First-principles data

We ran PBEsol on the band of the O-H stretch of hydrogen-bonded OH bonded to Si (the lower in wavenumber of 2 such; one mode per cell) at the reacting site after the step O-H* + SiMe3(NEt2) → O-SiMe2(NEt2)* + CH4 on hydroxylated α-cristobalite SiO₂(101) (single silanols, 4.9 OH/nm²) (1.6 nm² surface cell) (remark: the product may have lower forms) and found that its average interatomic distance in the bonds that stretch is 1.074 Å.